| Formula | Space group | Case | Functional | Result |
|---|---|---|---|---|
| BiLaPd | F4̄3m, no. 216 | (100) slab | r2SCAN+rVV10 | ionization energy 3.61 eV |
| Rh6AgGe3Sb | P-6m2 | (10-11) surface | RPBE | RPBE activation energy for N₂ dissociation from the gas phase 2.49 eV; RPBE activation energy for N₂* dissociation 2.90 eV; transition-state energy ETS for dissociative adsorption of N₂ with the RPBE functional 2.49 eV; RPBE molecular adsorption energy of N₂ -0.41 eV |
| B₄TiW₂ | Immm, no. 71 | - | r2SCAN meta-GGA | crystallographic density Dx 11.40 g/cc; E_compound − E_competing phases 8 meV per atom; crystal binding energy relative to isolated atoms 7.17 eV atom⁻¹; total density of states (TDOS) at EF 0.28 per eV per atom |
| 4H-SiC crystal grown at 1600 °C (anion share 0.8) with Al incorporated at 10^18 cm⁻³ | - | - | VASP (PBEsol with hybrid band edges) | decimal logarithm of the hole number density per cubic centimetre 15.89; acceptor ionization energy 0.354 eV; decimal logarithm of the compensation charge density in cm⁻³ 13.45; supersaturation in energy terms -0.959 eV |